DFT results

Calculations on the reaction P(SiH3)3(g) + Cl* → P(SiH3)2* + SiH3Cl(g) (exchange with a surface group; the two bonds swap partners) at a surface Ge atom on (2×1) phase of Cl-covered Ge(001) (2.56 nm² cell) with ωB97M-V//r2SCAN+rVV10 (remark: not checked against measurements; includes a rearrangement after desorption) yield an overall activation energy, largest rise from any state to a later one, with desorption included of 0.57 eV.
Calculations on cleavage through a sheet of Sn on Ir sites in the (111) plane of Ir in Fm-3m (3.91 Sn per nm² or 1 per 4 primitive cells of the plane, neutral cell, cut between atomic planes 2.22 Å apart) with RPBE on rescaled r2SCAN geometries (remark: not checked against measurements) yield a relaxed W_sep (total for the two surfaces) of 3.12 J/m2.